amorphous InGaZnO4 generated with a cooling rate of 270 K/ps, Zn atom (bonded to 4 O; 4.00 Å from the defect) at an O vacancy holding two H (charge 0; as two H on metals; the missing O was bonded to 1 In, 1 Ga and 2 Zn; nearest metals Ga at 1.8 Å, Zn at 2.0 Å, In at 2.2 Å, Zn at 2.3 Å and In at 3.6 Å) by r2SCAN (remark: such values missed their lab check; a learned potential made the glass) => quadrupole coupling C_Q of ⁶⁷Zn 20.7 MHz, field-gradient asymmetry η 0.12